Computed values

Crystal  Space group  Method  Single-crystal elastic constant C44 [GPa]  Poisson's ratio (Hill)  Longitudinal wave velocity of the polycrystalline aggregate [km s⁻¹]  Isotropic aggregate V_S [km s⁻¹]  θ_D^el [K]
In4P4SZn  R3m, #160  SevenNet-0 (machine-learned potential)  24.03  0.292  4.512  2.446  276.2